First-principles data

compound; system; method; remark; lattice constant a [Å]; lattice constant c [Å]
B and La co-doped wurtzite AlN (4.17% and 4.17% of cation sites, respectively); cell and ions relaxed to zero stress, single Al44B2La2N48 SQS cell; r2SCAN+rVV10; not checked against measurements; 3.117; 5.000